## monoclinic HfO2 in P21/c, interstitial Cu
hybrid DFT (HSE06) results
ZPL energy for electron capture by the +2 charge state: 3.32 eV
lattice reorganization energy λ (e⁻ capture, initial q = +2): 1.51 eV
emission maximum assuming radiative electron capture by a center of charge +2: 1.81 eV
luminescence band width at 300 K for capture of an electron by the defect with charge +2: 0.79 eV

## TiO2, Ni migration by the interstitial mechanism, anatase, charge +2, unpaired electrons: 2
DFT (r2SCAN) results
remark: this method missed its lab check
migration energy E_m for 3D transport: 0.65 eV

## rhombohedral LuNaS2 in No. 166, Na interstitial
r2SCAN with HSE06 band edges results
trap level E_t − E_v (+/0): 3.23 eV
trap depth E_c − E_t (+/0): 0.05 eV

## tetragonal O2Zr in No. 137, (100) surface, outermost layer O2Zr, subsurface O2Zr, from the bulk band edges
DFT (r2SCAN) results
electron affinity (EA): 1.38 eV
expt.: O2Zr (phase not stated): electron affinity = 2.5 eV

## cubic InIrY4 in No. 216, (100) surface, outermost layer half a plane of In, subsurface 2 Ir and, on the other side, outermost layer half a plane of In, subsurface Y
DFT (r2SCAN) results
average surface energy: 1.25 J m⁻²
mean tensile surface stress τ (in-plane average): 0.5 N/m

## BiSb3Se6 in P21/m, Sb on Bi's site, in the growth that favours it most
r2SCAN+rVV10 with HSE06 band edges results
formation energy at the VBM for charge state 0: 0.02 eV
formation energy at the VBM for charge state -2: 2.21 eV

## wurtzite GaN in P63mc, Cd on Ga's site next to interstitial Li
hybrid DFT (HSE06) results
magnetic moment (q = +1): 1 μB
magnetic moment (q = 0): 0 μB

## orthorhombic S3Sb4Se3 in No. 26, (011) surface, outermost layer S, subsurface Se, from the bulk band edges
r2SCAN+rVV10 results
electron affinity (EA): 4.73 eV

## α-GeTe in No. 160, Er-on-Ge substitution
r2SCAN+rVV10 with HSE06 band edges results
remark: further charges may be stable; 4f levels left out
trap level E_t − E_v (+/0): 0.72 eV
trap depth E_c − E_t (+/0): 0.00 eV

## orthorhombic Cd2Se3Zn in No. 44, Al-on-Zn substitution, in the growth that favours it most
r2SCAN+rVV10 with HSE06 band edges results
formation energy at the VBM for charge state +1: -1.39 eV
formation energy at the VBM for charge state 0: 0.31 eV

## CrNbF6 in I4/mmm, (001) surface, ending in F over CrNbF4
r2SCAN+U results
surface energy σ: 0.11 J m⁻²

## cubic HgMg3S4 in No. 215, F-on-S substitution
r2SCAN with HSE06 band edges results
trap level E_t − E_v (+/-): 2.25 eV
trap depth E_c − E_t (+/-): 0.73 eV